{"formula": "α-quartz SiO2", "sg": "P3_221, no. 154", "case": "vacancy on the Si sublattice neighboring a F dopant on an O site, charge -3, atom: F with 1 Si at 1.58 Å, part of the defect", "xc": "r2SCAN ΔSCF", "remark": "such values missed their lab check, which had only other elements", "F 1s XPS shift due to final-state effects (referenced to fluorine substituting for oxygen in the +1 charge state) [eV]": 0.19}
{"formula": "cubic Au", "sg": "Fm-3m, no. 225", "case": "vacancy-mediated jump of one Pt solute atom into an adjacent vacant Au site, 2.92 Å hop along (0, 0.5, 0.5) in fractional coordinates", "xc": "r2SCAN meta-GGA", "remark": "not checked against measurements", "activation barrier for the jump [eV]": 0.98}
{"formula": "amorphous InGaZnO4 of low density (5.53 g/cm³)", "case": "O atom (bonded to 2 In and 2 Ga; 3.39 Å from the defect) at an O vacancy (charge 0; the missing O was bonded to 2 In and 1 Ga; nearest metals In at 1.5 Å, In at 2.0 Å, Ga at 2.9 Å, Ga at 3.2 Å and In at 3.2 Å)", "xc": "r2SCAN meta-GGA", "remark": "not checked against measurements; a learned potential made the glass; with the core hole its sign may differ", "initial-state O 1s core-level binding energy shift relative to the O average in the defect-free film [eV]": -0.12, "initial-state contribution to the O 1s binding energy shift, referenced to the same atom with no defect present [eV]": -0.25}
{"formula": "formation of the loosely bound complex BF2(OH2)⁻ and a free F atom by DEA to BF3(OH2) in the gas phase", "xc": "r2SCAN-D4//ωB97X-D3(BJ)", "remark": "not checked against measurements", "minimum energy thermochemically required for the reaction at 0 K [eV]": 5.93}
{"formula": "HBr + Zn(OH)(OZn(OH)(H2O)2)(H2O)2 → ZnBr(OH)(H2O)2 + Zn(OH)2(H2O)2 in aqueous solution", "case": "1 M undissociated species in pure water, implicit solvent only", "xc": "DLPNO-CCSD(T)/CBS//B3LYP-D4 plus ωB97M-V/SMD solvation", "remark": "checked against only a few measurements", "reaction Gibbs energy ΔrG at 25 °C [kJ mol⁻¹]": -74.1}
{"formula": "initially clean Ag(100) after adsorption of 0.8 Cl atoms per nm²", "case": "removal of one surface atom as AgCl(g), lateral cell area of 1.33 nm²", "xc": "rev-vdW-DF2//r2SCAN+rVV10", "remark": "not checked against measurements; an upper bound", "ΔE_rem (minimum over sites found, any ligands supplied by the surface) [eV]": 3.24}
{"formula": "In-Ta co-doped m-Hf0.5Zr0.5O2 (P21/c), 3.12 cat% In and 3.12 cat% Ta", "case": "relaxed lattice parameters and positions (zero stress), one Hf15Zr15InTaO64 SQS, no configurational averaging", "xc": "r2SCAN meta-GGA", "remark": "not checked against measurements", "ε∞ (mean)": 4.72}
{"formula": "gas-phase reaction TaO(OH)3 → TaO(OH)2 + OH", "xc": "a collision-limit estimate on ωB97M-V//PBE0-D3(BJ)", "remark": "not checked against measurements", "log10 of an upper bound on the high-pressure rate constant in s⁻¹ at 200 °C": -39.3, "log10 of an upper bound on the high-pressure rate constant in s⁻¹ at 300 °C": -29.2, "log10 of an upper bound on the high-pressure rate constant in s⁻¹ at 400 °C": -22.2}
{"formula": "slab model of the orthorhombic Pbcn Hf0.5Zr0.5O2 (100) surface (free-standing, 6 cation layers)", "case": "bare slab biaxially strained by +1.5%, Hf and Zr on alternating cation planes, indices based on a 4.9 × 5.7 × 5.2 Å unit cell", "xc": "LDA on r2SCAN+rVV10 geometries", "remark": "not checked against measurements", "surface energy σ (mean of both faces, relative to the equally strained crystal) [J m-2]": 1.92, "E_rel (ref. bulk m-phase, P21/c, at zero strain) [meV per cation]": 822.2, "E_rel of the parent bulk at equal strain (ref. unstrained bulk m-phase, P21/c) [meV per cation]": 212.4, "absolute value of the vacuum-level discontinuity across the film [eV]": 0.00}
{"formula": "gas-phase reaction CdEt2 → CdHEt + C2H4", "xc": "ωB97M(2)//PBE0-D3(BJ)", "remark": "not checked against measurements", "298 K reaction enthalpy [kJ mol⁻¹]": 91.5}
{"formula": "hydroxylated alpha-phase Al2O3 (0001) with 15.3 × 10¹⁴ bridging OH groups per cm²", "case": "C atom (in C8H11O2Si; bonded to H and 2 C; one of 5 alike) of the adsorbed product of the step O-H* + SiPh(OMe)3 → O-SiPh(OMe)2* + MeOH, 0.73 nm⁻² coverage", "xc": "PBEsol ΔSCF on r2SCAN+rVV10 geometries", "remark": "its lab check passed, but had no case like this; the product may have lower forms", "C 1s core ionization energy (relative to the vacuum level of the surface with no adsorbate, calibrated using one experimental peak) [eV]": 289.40}
{"formula": "clean AlN (10-10) facet", "case": "reaction Si (adatom) + Al (top layer) → Si (top layer) + Al (adatom) (incorporation of an adatom), 1.23 nm² slab cell", "xc": "RPBE//r2SCAN+rVV10", "remark": "not checked against measurements", "reaction energy for incorporation (negative = exothermic) [eV]": 0.14}